Formula  Symmetry  observed  Functional  Remark  Result
NaPr2OsO6  P21/c  -  r²SCAN and HSE06  -  clamped-ion dielectric permittivity ε(∞) 4.40; ionic dielectric constant 11.5; real part of the refractive index 2.10; birefringence magnitude 0.067; reflectance R (hν < E_g) 0.126; electronic polarizability 16.8 Å³ per formula unit
MoZnMg₂O₆  R3  -  HSE06  -  clamped-ion dielectric permittivity ε(∞) 3.98; real part of the refractive index 2.00; birefringence magnitude 0.142; reflectance R (hν < E_g) 0.110; electronic polarizability 13.0 Å³ per formula unit
Rb₃CoNO₃Cl₄  Pnma  -  r²SCAN+U and HSE06  -  clamped-ion dielectric permittivity ε(∞) 2.39; ionic dielectric constant 2.92; real part of the refractive index 1.54; birefringence magnitude 0.042; reflectance R (hν < E_g) 0.046; electronic polarizability 22.4 Å³ per formula unit
CdCl2-type NiI₂  R3̄m  -  r²SCAN+U+rVV10 and HSE06  -  clamped-ion dielectric permittivity ε(∞) 5.53; ionic dielectric constant 1.67; real part of the refractive index 2.35; birefringence magnitude 0.326; reflectance R (hν < E_g) 0.163; electronic polarizability 12.9 Å³ per formula unit
Ba₆TeSe₂S₃  C2/m  -  HSE06  -  clamped-ion dielectric permittivity ε(∞) 4.62; real part of the refractive index 2.15; birefringence magnitude 0.008; reflectance R (hν < E_g) 0.133; electronic polarizability 55.5 Å³ per formula unit
Mo₄La₅O₁₆  P1  -  r²SCAN+U and PBEsol+U  -  clamped-ion dielectric permittivity ε(∞) 5.96; ionic dielectric constant 21.3; real part of the refractive index 2.44; birefringence magnitude 0.150; reflectance R (hν < E_g) 0.175; electronic polarizability 49.6 Å³ per formula unit
In₂Zn₃O₆  R3m  -  r2SCAN  -  clamped-ion dielectric permittivity ε(∞) 4.46; ionic dielectric constant 9.08; real part of the refractive index 2.11; birefringence magnitude 0.019; reflectance R (hν < E_g) 0.128; electronic polarizability 17.9 Å³ per formula unit
half-Heusler PtHoSb  -  -  HSE06  -  clamped-ion dielectric permittivity ε(∞) 15.8; real part of the refractive index 3.97; birefringence magnitude 0.000; reflectance R (hν < E_g) 0.357; electronic polarizability 13.9 Å³ per formula unit
ZnCa₂SrSe₄  Cmcm  -  r²SCAN and r²SCAN+rVV10  has imaginary modes  clamped-ion dielectric permittivity ε(∞) 5.37; real part of the refractive index 2.32; birefringence magnitude 0.040; reflectance R (hν < E_g) 0.158; electronic polarizability 29.4 Å³ per formula unit; highest polar longitudinal optical phonon frequency 267 1/cm
AlKF₄  P2₁/m  -  r2SCAN  -  clamped-ion dielectric permittivity ε(∞) 1.89; ionic dielectric constant 3.02; real part of the refractive index 1.37; birefringence magnitude 0.011; reflectance R (hν < E_g) 0.025; electronic polarizability 4.45 Å³ per formula unit
RbYTe₂O₆  Pnma  -  HSE06  -  clamped-ion dielectric permittivity ε(∞) 3.18; real part of the refractive index 1.78; birefringence magnitude 0.086; reflectance R (hν < E_g) 0.079; electronic polarizability 18.3 Å³ per formula unit
TlSbP₂S₆  P2₁  -  r²SCAN and r²SCAN+rVV10  -  clamped-ion dielectric permittivity ε(∞) 6.62; ionic dielectric constant 10.5; real part of the refractive index 2.57; birefringence magnitude 0.191; reflectance R (hν < E_g) 0.194; electronic polarizability 37.7 Å³ per formula unit
Sm3GaO6  Cmc21  -  r2SCAN  -  clamped-ion dielectric permittivity ε(∞) 3.97; ionic dielectric constant 9.90; real part of the refractive index 1.99; birefringence magnitude 0.034; reflectance R (hν < E_g) 0.110; electronic polarizability 16.9 Å³ per formula unit
CrAl₂F₉  P3̄m1  -  r²SCAN+U and HSE06  -  clamped-ion dielectric permittivity ε(∞) 1.98; ionic dielectric constant 2.82; real part of the refractive index 1.41; birefringence magnitude 0.000; reflectance R (hν < E_g) 0.028; electronic polarizability 8.68 Å³ per formula unit
Ga₂Ca₃P₄  Pnnm  -  r2SCAN  -  clamped-ion dielectric permittivity ε(∞) 8.80; ionic dielectric constant 7.57; real part of the refractive index 2.97; birefringence magnitude 0.166; reflectance R (hν < E_g) 0.246; electronic polarizability 34.3 Å³ per formula unit
FeLaBa₂O₆  Fm3̄m  -  r²SCAN+U and HSE06  -  clamped-ion dielectric permittivity ε(∞) 5.99; ionic dielectric constant 22.8; real part of the refractive index 2.45; birefringence magnitude 0.000; reflectance R (hν < E_g) 0.176; electronic polarizability 22.1 Å³ per formula unit
LiB13C2  Imma  -  r2SCAN  -  clamped-ion dielectric permittivity ε(∞) 6.67; ionic dielectric constant 6.24; real part of the refractive index 2.58; birefringence magnitude 0.102; reflectance R (hν < E_g) 0.195; electronic polarizability 19.2 Å³ per formula unit
Ag2SO4  I-42m  Ag2SO4 (Fddd): refractive index = 1.758  HSE06  -  clamped-ion dielectric permittivity ε(∞) 2.92; real part of the refractive index 1.71; birefringence magnitude 0.007; reflectance R (hν < E_g) 0.068; electronic polarizability 9.82 Å³ per formula unit
ZnSb2F8  C2/m  -  HSE06  -  clamped-ion dielectric permittivity ε(∞) 2.73; real part of the refractive index 1.65; birefringence magnitude 0.089; reflectance R (hν < E_g) 0.060; electronic polarizability 13.5 Å³ per formula unit
GdBaCl₅  C2/c  -  r²SCAN+rVV10 and HSE06  -  clamped-ion dielectric permittivity ε(∞) 3.39; ionic dielectric constant 9.03; real part of the refractive index 1.84; birefringence magnitude 0.034; reflectance R (hν < E_g) 0.087; electronic polarizability 18.9 Å³ per formula unit
Sr₃P₆O₆N₈  P3̄  -  r2SCAN  -  clamped-ion dielectric permittivity ε(∞) 3.48; ionic dielectric constant 8.40; real part of the refractive index 1.87; birefringence magnitude 0.082; reflectance R (hν < E_g) 0.091; electronic polarizability 30.2 Å³ per formula unit
SnPt₂Se₆  C2/m  -  r²SCAN and r²SCAN+rVV10  -  clamped-ion dielectric permittivity ε(∞) 12.6; ionic dielectric constant 2.97; real part of the refractive index 3.55; birefringence magnitude 0.871; reflectance R (hν < E_g) 0.314; electronic polarizability 40.1 Å³ per formula unit
AgCO₃  C2/c  -  r²SCAN and HSE06  -  clamped-ion dielectric permittivity ε(∞) 5.74; ionic dielectric constant 5.10; real part of the refractive index 2.40; birefringence magnitude 1.002; reflectance R (hν < E_g) 0.169; electronic polarizability 8.53 Å³ per formula unit
VTaO₄  Cmmm  -  HSE06  -  clamped-ion dielectric permittivity ε(∞) 5.09; real part of the refractive index 2.26; birefringence magnitude 0.303; reflectance R (hν < E_g) 0.149; electronic polarizability 9.19 Å³ per formula unit